V6IrNi in Pm-3, no. 200, Mn substitutional on Ni, 1-in-4 replacement by HSE → near-Fermi-level density of states (DOS, window half-width ≈ 0.4 eV) 0.559 states/eV per atom
CsZnAs in P-6m2 by GGA-PBEsol → ΘD (elastic) 219.7 K
BaTiH4 in R-3m, no. 166, (11-20) surface plane, 8.6 Å thin film by PET-OMat-S (machine-learned potential) → specific surface energy -0.14 J m-2
ZrPbO4 in I4_1md, no. 109, (110) surface plane, 7.4 Å thin film by r²SCAN → EA 6.26 eV
Hf8Co4SnSb3 in Cm by GGA-PBEsol → near-Fermi-level density of states (DOS, window half-width ≈ 0.4 eV) 0.728 states/eV per atom, excess enthalpy over a mechanical mixture of P21/m Hf2CoSn and P21/m Hf2CoSb 0.775 meV per atom
BaSr2CrF8 in P-1, neutral Ba-on-Sr antisite, 36-atom cell by HISS → calculated largest eigenvalue gap in the neighborhood of the Fermi level 5.783 eV, calculated gap between the highest occupied and lowest unoccupied levels 5.783 eV, net spin magnetization integrated over the cell 12 Bohr magnetons, largest atomic spin magnetic moment 3.313 Bohr magnetons
Nb8Pd, (001) film, about 14 Å thick ({110} on the underlying cubic axes), with Zr for the outermost Nb by GGA-PBEsol → calculated VBM–CBM gap 0.00 eV
WV3Se8, nanosheet by HSE → near-Fermi-level density of states (DOS, window half-width ≈ 0.4 eV) 0.126 states/eV per atom, spin polarization P close to the Fermi level -9.52 %, largest atomic spin magnetic moment 1.355 Bohr magnetons